We ran r²SCAN on Os/AlSb(110) and found that its interfacial energy is 1.47 J m⁻².
We ran r²SCAN+rVV10 on Pmc21 AlGaN2(010) on Pnma NiSi(011) (remark: an idealized interface; this method failed its lab check) and found that its relaxed-ion inverse interface capacitance is 0.0 m²/F and its ΔEOT in the static (relaxed-ion) limit is 0.0 Å.